## tetragonal SrRh₂InSi in P4/nmm, No. 129
r2SCAN results
elastic constant (C11): 166 GPa
elastic constant (C12): 81.5 GPa
elastic constant (C13): 92.6 GPa
elastic constant (C33): 172 GPa
elastic constant (C44): 45.6 GPa
elastic constant (C66): 56.9 GPa

## hexagonal Ni₆Si₂B in P6̄2m, No. 189
r2SCAN results
unscreened plasma energy of free electrons: 4.23 eV
least unscreened plasma energy over polarisations: 3.66 eV
sunlight absorbed by an opaque piece: 46 %
daylight through a 10 nm film: 23 %
mean interband ε2 from 800 to 2500 nm: 24

## cubic BaNbS₃ in Pm3̄m, No. 221
r2SCAN results
colour CIELAB (L*): 64
colour CIELAB (a*): -6
colour CIELAB (b*): -15
colour CIELAB (C*): 16

## rhombohedral Pb₄CrSb₃O₁₃ in R3m, No. 160
r²SCAN+U results
volume: 13.7 Å³ per atom

## orthorhombic La₃CoAg₂ in Cmmm, No. 65
r2SCAN results
nearest neighbours (La–Co): 2.58 Å
nearest neighbours (Ag–Ag): 2.96 Å

## orthorhombic Mg₃Ir₄Ga₄ in Immm, No. 71
r2SCAN results
nearest neighbours (Ir–Ga): 2.46 Å
nearest neighbours (Mg–Ir): 2.70 Å

## MgCu2-type YbFe₂
r2SCAN results
mean Bader basin volume (Yb): 15.7 Å³
mean Bader basin volume (Fe): 17.1 Å³

## triclinic C₁₄H₉IN₂ in P1̄, No. 2
HSE06 results
theoretical least direct gap: 2.89 eV
theoretical band gap with spin-orbit coupling: 2.80 eV
theoretical least direct gap with spin-orbit coupling: 2.85 eV

## tetragonal La₂Rh₂In in P4/mbm, No. 127
r2SCAN results
field gradient Vzz (In): 6.32 ×10²¹ V/m²
field gradient's asymmetry (In): 0.00
quadrupole coupling size (In): 118 MHz
highest NQR line (In): 19.7 MHz

## hexagonal Y₆MnAs₂ in P6̄2m, No. 189
r²SCAN+rVV10 results
electrons per atom (filled shells, Y 4d): 2.1
band centre from the Fermi level (filled shells, Y 4d): -1.80 eV
electrons per atom (filled shells, Mn 3d): 5.5
band centre from the Fermi level (filled shells, Mn 3d): -3.06 eV
electrons per atom (filled shells, As 4s): 1.5
band centre from the Fermi level (filled shells, As 4s): -11.34 eV

## triclinic Rb₇Th₂P₆Se₂₁ in P1̄, No. 2
r²SCAN+rVV10 results
electrons per atom (filled shells, Rb 4p): 6.0
band centre from the valence band top (filled shells, Rb 4p): -10.46 eV
electrons per atom (filled shells, Th 6d): 2.3
electrons per atom (filled shells, Th 5f): 0.6
band centre from the valence band top (filled shells, Th 5f): -1.42 eV
electrons per atom (filled shells, P 3p): 3.0

## monoclinic Na₅TlSn₃ in P2₁/c, No. 14
r²SCAN shifted to the HSE06 gap results
refractive index at long wavelengths: 4.27
electronic permittivity: 18.2
refractive index at 589 nm: 3.75
birefringence at long wavelengths: 0.370
birefringence at 589 nm: 0.720
onset of direct absorption at 1 per μm: 0.72 eV

## rhombohedral TlAl(BO₃)₂ in R3̄, No. 148
r2SCAN results
quadrupole coupling size (O): 5.09 MHz
highest NQR line (O): 1.51 MHz

## triclinic Dy₂Zn(SO₄)₂(TeO₃)₂ in P1̄, No. 2
r2SCAN results
remark: 4f levels left out
energy above hull: 0.0 meV/atom
density: 5.45 g/cm³
formation energy with spin-orbit coupling: -2.082 eV/atom

## monoclinic K₆SBr₂Cl₂ in C2/m, No. 12
r²SCAN+rVV10 results
mean Bader charge (K): 0.83 e
mean Bader charge (S): -1.53 e
mean Bader charge (Br): -0.85 e
mean Bader charge (Cl): -0.86 e

## rhombohedral K₃La₃PtO₈ in R3̄m, No. 166
r²SCAN shifted to the HSE06 gap results
onset of direct absorption at 1 per μm: 4.45 eV
theoretical onset above band gap: 1.33 eV
onset of direct absorption at 10 per μm: 4.81 eV
direct absorption at 589 nm: 0.00 per μm
efficiency of an ideal solar cell 0.5 μm thick by direct absorption: 0.3 %